With transition-state theory on r²SCAN+rVV10, we obtain for the reaction SiH2Cl2(g) → SiHCl2* + H* (dissociative adsorption) at the two atoms of one dimer (bare Si and bare Si) on clean Si(001)-2×1, strained by +1.5% in its plane (2.44 nm² cell) (remark: this method missed its lab check on barriers) a log₁₀ of the rate of crossing the barrier from the gas, per free site, in s⁻¹, at p = 1 Torr and T = 400 °C of 2.8, a log₁₀ of the rate of crossing the barrier from the gas, per free site, in s⁻¹, at p = 1 Torr and T = 600 °C of 2.5, a log₁₀ of the rate of crossing the barrier from the gas, per free site, in s⁻¹, at p = 1 Torr and T = 800 °C of 2.3, a log₁₀ of the rate of crossing the barrier from the gas, per free site, in s⁻¹, at p = 1 Torr and T = 1000 °C of 2.3, a log10 k (s⁻¹) for barrier crossing from the adsorbed state, 400 °C of 11.2 and a log10 k (s⁻¹) for barrier crossing from the adsorbed state, 600 °C of 11.4. With RPBE//r²SCAN+rVV10, we obtain for the reaction H* + H* → H2(g) (recombinative desorption) at neighbouring atoms of two dimers in one row (Si-H and Si-H) on H-covered Si(001)-2×1, with one Sb atom in the nearest like top site that isn't bonded to the site (Sb not H-terminated, 2.36 nm² slab cell) (remark: r2SCAN+rVV10 missed its lab check on barriers) an E_a of 2.13 eV, a ΔE‡_rev (adsorbed products) of 0.01 eV and an overall activation energy, largest rise from any state to a later one, with desorption included of 2.13 eV. Calculations on perovskite BaTiO3 with 1 Y for Ti and 1 F for O in 8 formula units (lowest arrangement found, stress-free, space group P1, pseudocubic axes a ≤ b ≤ c) with r²SCAN+rVV10 (remark: not checked against measurements; the cell is polar, so this may be a frozen ferroelectric's response; includes local shifts around the defects) yield a polarization P from ionic displacements and formal charges of 16.6 μC cm⁻². With r²SCAN+rVV10//rev-vdW-DF2, we obtain for the reaction SiH3I(a) → SiH2I(a) + H(a) on PtSi(011), Si termination, b < a < c axis convention (remark: the same calculation in rev-vdW-DF2 missed its lab check) an E_a from the adsorbed reactant of 0.38 eV and a TS energy vs. gas-phase reactant of -0.16 eV. With r²SCAN-D4/SMD//B3LYP-D4 with no outer waters, we obtain for the aqueous conversion of [Mn(C6H4O2)(H2O)4] (octahedral, sextet, ligand bound by 2 phenolic O) to [Mn(C6H4O2)(H2O)3] (trigonal bipyramidal, sextet, ligand bound by 2 phenolic O) (balanced by liquid water; ligand, in any protonation state: catecholate) (remark: not checked against measurements) a standard Gibbs free energy change at 25 °C of 4.9 kJ/mol. With DFT (r2SCAN), we obtain for the oxygen vacancy complexed with hydrogen in the vicinity of the interface of amorphous Al2O3 with bixbyite-type In2O3(001) (located in bixbyite-type In2O3 at a distance of 7.3 Å from interface 1) (remark: one site in one model; not checked against measurements) an energy gain on capture of a free H atom (positive if bound) without change of the charge state +1 of 3.01 eV and a binding energy with respect to free atomic hydrogen for a Fermi level at the conduction-band edge of bixbyite-type In2O3 (positive means favourable) of 2.79 eV. Calculations on a Mn interstitial defect in AlN (direction-averaged, q = +1, n_def = 1e20 cm⁻³, carrier-phonon scattering not included) with PBEsol (partly with r²SCAN force constants) + T-matrix and Boltzmann transport (remark: the same calculation in r2SCAN missed its lab check on dopants that give free carriers; the defect's scattering is probably a little low) yield a κ_L at 200 K of 245 W/(m K), a κ_L at 400 K of 128 W/(m K) and a κ_L at 600 K of 88.2 W/(m K). With DFT (r2SCAN), we obtain for Mg at the Σ9 (111)/(-1-15)[1-10] ATGB of fcc Cu (one Cu atom replaced by solute per 1.00 nm² of GB, 1.2 Å from the boundary plane) (remark: this method missed its lab check) a ΔE_seg (bulk Cu substitutional reference, negative = exothermic segregation) of -0.35 eV. Calculations on initially clean β-Si3N4(10-10) with 3.0 N/nm² replaced by F (3 F per N) (1.32 nm² surface cell) with r²SCAN+rVV10 (remark: a rebuilt layer, which a real surface needn't reach) yield an initial-state mean Bader charge of the surface silicon atoms that go on to bond 1 added F of 3.15 e, a mean atoms-in-molecules (AIM) Bader charge after the modification for surface Si having 1 added F in its coordination shell of 3.25 e, a mean Si–N back-bond length before modification, for back bonds that stay intact, surface Si bonded to 1 of the added F of 1.736 angstrom and a d_bb(Si–N), mean over intact back bonds, after modification, surface Si bonded to 1 added F of 1.721 angstrom. Calculations on gaseous MoH2Cl2 (name: dichlorodihydridomolybdenum) with r²SCAN-D4//ωB97X-D3(BJ) (remark: the singlet is spin-contaminated, so the true gap is probably about twice this) yield an electronic energy of the singlet state with respect to the triplet state of 0.37 eV. With r²SCAN+rVV10, we obtain for atomic O adsorbed on Si0.5Ge0.5(100)-(2×1), with one Cl on each dimer atom (0.82/nm² coverage) (remark: one random arrangement of the alloy; a bond of the surface opens) a min. d(O–Si), adsorbate O to surface Si of 1.63 angstrom. Calculations on a stack of α-In2Se3 (fourfold side down), α-In2Se3 (fourfold side up) and α-In2Se3 (fourfold side down) (bottom to top) in AbBcA BcAaB AbBcA stacking (stacking notation starts at the bottom, capitals mark anions) with r²SCAN+rVV10 (remark: not checked against measurements) yield a separation of the closest atomic planes of layers 1 and 2 (numbered bottom to top) of 3.019 angstrom and a separation of the closest atomic planes of layers 2 and 3 (numbered bottom to top) of 3.172 angstrom. Calculations on rutile-structured TiO2 with 1 zinc substituted for titanium and 2 interstitially incorporated hydrogen per 8 formula units (T = 0 K, single domain, strain fixed at the zero-stress geometry, most favorable configuration found, SG Cm, ideal rutile cell axes, a ≤ b) with r²SCAN+rVV10 with PBEsol's Born charges and ε∞ (remark: this method missed its lab check; undoped rutile TiO2 comes out much too soft) yield a lowest principal static dielectric constant of 42.1, an intermediate principal static relative permittivity of 45.5 and a static dielectric constant ε_s (largest principal component) of 87.9. With harmonic transition-state theory on rev-vdW-DF2, we obtain for the reaction Ru(tmm)(CO)3* + O* → Ru(CH2C(CH)CH2)(CO)3* + OH* on Ru(10-11) (tmm: trimethylenemethane) (remark: this method missed its lab check on barriers) a lg(k_f/s⁻¹) at 200 °C, site-normalised, unit coverages of 0.2, a lg(k_f/s⁻¹) at 300 °C, site-normalised, unit coverages of 2.5, a lg(k_f/s⁻¹) at 400 °C, site-normalised, unit coverages of 4.1 and a log₁₀(k_−1/s⁻¹), reverse step, per site with θ = 1 for each reacting adsorbate, T = 300 °C of 0.3. Calculations on the elementary step HCOOH* → HCOO* + H* on F-covered Mo(110) with 7.1 preadsorbed F atoms per nm² (surface cell area 1.12 nm²) with harmonic transition-state theory on r²SCAN+rVV10//rev-vdW-DF2 (remark: the same calculation in rev-vdW-DF2 missed its lab check on clean surfaces' barriers; the layer rearranges into a higher form than its reference, and a lower one may exist; any barrier to entering the layer is left out; further bonds break past the saddle) yield a log10 of the reactive sticking probability at 300 °C, assuming no blocking by the layer of 0.0. With r²SCAN-D4//ωB97X-D3(BJ), we obtain for the gas-phase dissociation AlCl(NHMe) → Al(NHMe) + Cl (remark: not checked against measurements) a bond dissociation energy (BDE) at 0 K of 3.66 eV. With scalar-relativistic ωB97M-V, we obtain for the H–Cu pair (neutral atoms, isolated) (zero of energy at infinitely separated atoms, lowest electronic state obtained) (remark: not checked against measurements) an interaction energy at a separation of 1.2 Å of -2.177 eV. With one-shot HSE06 on r²SCAN+rVV10 orbitals and geometries, we obtain for a free-standing (111) film of 5 cation layers cut from monoclinic (P21/c) Hf0.5Zr0.5O2 (Hf and Zr in alternate planes, with 1 H2O taken up on each face per 49 Å² cell) (remark: the same calculation in r2SCAN+rVV10 missed its lab check) a surface formation energy (mean of both faces, relative to the crystal and free H2O at 0 K) of 0.8 J/m² and a reaction energy per H2O taken up by the bare film (negative if exothermic) of -1.492 eV. Calculations on an O atom (neighbours Zn at 1.94 Å (which has 4 O), In at 2.05 Å (5 O), Zn at 2.16 Å (4 O), In at 2.23 Å (6 O); 2.89 Å from the defect) at an O vacancy holding one H (charge +1; as H on metal; the missing O was bonded to 1 In and 3 Zn; nearest metals Zn at 1.9 Å, Zn at 2.0 Å, Zn at 2.2 Å, In at 2.4 Å and Zn at 3.0 Å) in In-Zn-O in the amorphous phase (In:Zn at. ratio 1:1) with r²SCAN ΔSCF (remark: not checked against measurements; a learned potential made the glass; without the cell's charged background, about 0.2 eV higher per unit of positive charge) yield a ΔBE(O 1s) relative to the O mean in the defect-free film of -0.20 eV. With scalar-relativistic LDA, we obtain for the Sr–Sn pair (neutral atoms, isolated) (zero of energy at infinitely separated atoms, lowest electronic state obtained) (remark: not checked against measurements) an interaction energy at a separation of 1.3 Å of 70.30 eV, an interaction energy at a separation of 1.4 Å of 48.27 eV, an interaction energy at a separation of 1.5 Å of 33.12 eV, an interaction energy at a separation of 1.6 Å of 22.69 eV, an interaction energy at a separation of 1.8 Å of 10.52 eV and an interaction energy at a separation of 2 Å of 4.694 eV. Calculations on the gas-phase reaction SiHMe(OEt)2 + H2O → SiHMe(OH)(OEt) + EtOH with PBE0-D3(BJ) yield an absolute value of the TS imaginary frequency of 688 1/cm, an O···H separation in the TS structure for the bond undergoing scission of 1.342 angstrom, a Si···O separation in the TS structure for the bond undergoing scission of 1.841 angstrom, a d(O-H) of the forming bond in the transition state of 1.095 angstrom and a d(Si-O) of the forming bond in the transition state of 1.922 angstrom. Calculations on an O atom (bonded to 1 In, 1 Ga and 1 Zn; 3.11 Å from the defect) at an O vacancy (charge 0; the missing O was bonded to 1 In, 1 Ga and 1 Zn; nearest metals Zn at 1.6 Å, Ga at 1.8 Å, In at 2.5 Å, Zn at 2.6 Å and In at 3.1 Å) in amorphous InGaZnO4 of low density (5.24 g/cm³) with DFT (r2SCAN) (remark: not checked against measurements; a learned potential made the glass; with the core hole its sign may differ) yield an initial-state chemical shift of the O 1s binding energy from its mean in the defect-free film of 0.25 eV and an O 1s BE shift (initial state only, same atom, defective minus pristine) of -0.14 eV. With RPBE//rev-vdW-DF2, we obtain for the reaction CH3NCH* → CH3N* + CH* on Al/Ni-terminated NiAl(110) an E_a from the adsorbed reactant of 1.08 eV. Calculations on one CH4 molecule in BPSG with an atomic ratio B:P:Si = 3:2:14 (modeled as Si28B6P4O75) (min.-energy site, 1 cell, d(center–nearest atom) = 2.88 Å in pristine glass, min. contact d(H···O) = 2.61 Å) with r²SCAN+rVV10 (remark: not checked against measurements; the glass is a bond-switching model) yield an energy of solution from the gas phase (negative if energetically favourable) of -0.23 eV and a change in zero-point energy on dissolution of 0.06 eV. With scalar-relativistic CCSD(T), we obtain for an isolated pair of neutral As and Ta atoms (lowest electronic state found, relative to the separate atoms) (remark: not checked against measurements; lacks spin-orbit coupling, which matters here) an interaction energy at a separation of 1.6 Å of 10.47 eV, an interaction energy at a separation of 1.8 Å of 1.078 eV, an interaction energy at a separation of 2 Å of -2.629 eV and an interaction energy at a separation of 2.2 Å of -3.552 eV. With a collision-limit estimate on r²SCAN-D4//PBE0-D3(BJ), we obtain for the gas-phase reaction WI6 → WI5 + I (remark: not checked against measurements) a log10 of the upper limit to the high-pressure-limit rate constant (s⁻¹) at 200 °C of 9.4, a log10 of the upper limit to the high-pressure-limit rate constant (s⁻¹) at 300 °C of 10.9 and a log10 of the upper limit to the high-pressure-limit rate constant (s⁻¹) at 400 °C of 12.0. With optB88-vdW//rev-vdW-DF2, we obtain for MoF3 on Si-terminated tetragonal MoSi2(112) (remark: the same calculation in rev-vdW-DF2 missed its lab check) an adsorption energy E_ads (negative = bound) of -3.44 eV and a formation energy with Mo(s), HF(g) and H2(g) as reference states of -2.27 eV. Calculations on tin-doped Hf0.5Zr0.5O2 in the polar Pca2_1 phase, Sn on 6.25% of cation sites ((001) film, ε_xx = ε_yy = +2%, single SQS cell (Hf15Zr15Sn2O64)) with DFT (LDA) (remark: not checked against measurements) yield an average low-frequency dielectric constant at constant strain of 24.8, a static dielectric constant normal to the film at fixed strain of 25.6, a direction-averaged optical permittivity of 5.32, a static relative permittivity ε_r along the long axis a at constant strain of 20.9, an ε_b at fixed strain (static) of 28.0 and a static relative permittivity ε_r along the polar c-axis at constant strain of 25.6. Calculations on the reaction [C4H7O2]* + Hf(NMe2)4 → NMe2* + [C4H7O2]Hf(NMe2)3 (Hf(NMe2)4 = tetrakis(dimethylamido)hafnium) at a full inhibitor layer of butanoic acid (bound by nPrCOOH + OH* → C4H7O2* + H2O; 3.4 per nm²), less one molecule per cell, on amorphous SiO2 with 4.1 OH/nm² (1.45 nm² supercell) with r²SCAN+rVV10 (remark: not checked against measurements; one patch of a glass that a learned potential made; the slab has a lower form) yield an E(separated products) − E(separated reactants) of -0.46 eV. Calculations on CNH(ads) → NH(ads) + C(ads) on Rh(111) with rev-vdW-DF2 (remark: this method missed its lab check) yield an E_a from the adsorbed reactant of 1.43 eV. With hybrid DFT (HSE06), we obtain for Hg replacing Zr in monoclinic ZrO2 (spin-polarized, total moment 0 μB at charge state 0 and 1 μB at charge state -1, not the lowest-energy structure but a metastable one at charge state 0) (remark: a lower electronic state was found; one charge is never the lowest (negative U); such energies were too low in their lab check) a vertical transition energy for radiative electron capture, initial charge state 0 of 3.18 eV. Calculations on an In atom (bonded to 5 O at 2.08 to 2.28 Å) in amorphous In-Ga-Zn oxide (In:Ga:Zn = 4:1:1) (defect-free, quenched sample 2) with LAK on r²SCAN geometries (remark: such values missed their lab check, which had only other elements; a learned potential made the glass; the sign means little, as η is near 1) yield a C_Q(¹¹⁵In) of -157 MHz.